First-principles data

LiIr in P-6m2 by DFT-LDA => theoretical Eg 0.00 eV
gallium selenide GaSe in P6̄m2, hexagonal, Fe replacing Ga (site 2 of 2), 1 of 16 replaced by DFT-LDA (remark: doubtful: the moment doesn't fit the electron count, so bands are partly filled on this k-mesh) => net spin magnetisation per cell 3.818 Bohr magnetons, largest on-site spin moment 3.418 Bohr magnetons
TiSiO₄ (100) in Cmmm, orthorhombic, 15.6 Å thick film by DFT-LDA => theoretical Eg 0.84 eV
Ti2N2O in Cmc21, neutral N vacancy, 30-atom cell by r2SCAN meta-GGA => theoretical width of the largest electronic gap close to EF 1.065 eV, theoretical energy gap between occupied and unoccupied states 0.268 eV
ordered ZnTe₀.₇₅Se₀.₂₅ in P4̄3m, cubic by DFT (PBEsol) => crystal density 5.672 g/cm^3, mean distance to the closest neighbouring atom 2.534 Å, a 5.961 Å, average distance d_avg from Te to the 4 nearest atoms 2.615 Å, average distance d_avg from Se to the 4 nearest atoms 2.485 Å
titanium molybdenum nitride TiMoN in I4̄m2, tetragonal, (100) face, 8.4 Å thick film by DFT (PBEsol) => E_surf 2.10 J/m^2
Nb-W-Mo compound Nb₂WMo₂ in C2/m, monoclinic by PET-MAD-S 1.6 (machine-learned potential) (remark: without LO-TO splitting) => maximum zone-center phonon frequency (no LO-TO splitting) 210 cm-1
potassium platinum fluoride K₂PtF₆ in P3̄, trigonal, neutral H interstitial defect, cell size N_atoms = 27 by DFT (PBE) => net spin magnetisation per cell 1 Bohr magnetons, largest on-site spin moment 0.657 Bohr magnetons
ordered Sn₀.₂₅Ge₀.₅Si₀.₂₅ in Cm, monoclinic by DFT (PBE) => formation energy referenced to the R3m phases of Ge₃Si and Sn₃Si 16.04 meV atom⁻¹
InGa₃As₃Sb (010) in Cm, monoclinic, 4.2 Å thick film by DFT (PBEsol) => mean distance to the closest neighbouring atom 2.459 Å, vertical distance between the film's topmost and bottommost nuclei 3.216 Å, separation of the closest pair of atoms 2.401 Å
CsMgF3 in Pm-3m by DFT (PBEsol) => a 4.174 Å, crystal density 4.892 g/cm^3, mean distance to the closest neighbouring atom 2.260 Å, average distance d_avg from Cs to the 12 nearest atoms 2.951 Å
rh-In₂O₃ (0001), 7.4 Å thick film by DFT (PBE) => mean distance to the closest neighbouring atom 2.090 Å, vertical distance between the film's topmost and bottommost nuclei 4.972 Å, separation of the closest pair of atoms 2.011 Å